Computed values

Calculations on a TbAg2In(100) slab (Fm-3m) (terminated by 2 Ag, with TbIn beneath) with r2SCAN meta-GGA yield a work function of 4.11 eV.